Crystal, Space group, Theory, Remark, Result
monoclinic Ag3Au2Zn9, "C2/m, No. 12", r²SCAN, -, hyperbolic window width 0.00 eV; absorptive part ε2 of the interband dielectric function averaged from 800 to 2500 nm 55
Ti3Cr2Si3, P63/mcm, r²SCAN, -, bulk modulus 147 GPa
orthorhombic Ba2MoO5, "Pna2_1, No. 33", HSE06, -, calculated smallest valence-to-conduction band separation at the same k-point 4.20 eV; calculated SOC-corrected band gap 4.16 eV
KHoP4O12, C2/c, r²SCAN, 4f levels left out, energy above the hull (EAH) 0.0 meV/atom; crystallographic density Dx 3.71 g/cm³
RbLi3Pa4O12, Im-3, r²SCAN, -, electron effective mass 5.40 m_0
monoclinic Cl5InZn, "C2/c, No. 15", r2SCAN+rVV10, -, atomic volume 26 A^3/atom
rhombohedral Mn3Nb2Pt, "R-3m, No. 166", r²SCAN, -, plasma frequency ωp 1.81 eV; rms band velocity at the Fermi level 1.42 ×10⁵ m/s; ρ0λ product 23.4 ×10⁻¹⁶ Ω m²; lowest plasma frequency ωp 1.78 eV; largest principal plasma frequency 1.82 eV; ρ × λ (best axis) 23.2 ×10⁻¹⁶ Ω m²
tetragonal AgLaY2, "P4mm, No. 99", r²SCAN, -, plasma frequency ωp 2.82 eV; rms band velocity at the Fermi level 3.15 ×10⁵ m/s; ρ0λ product 20.7 ×10⁻¹⁶ Ω m²; lowest plasma frequency ωp 1.02 eV; largest principal plasma frequency 3.38 eV; ρ × λ (best axis) 14.6 ×10⁻¹⁶ Ω m²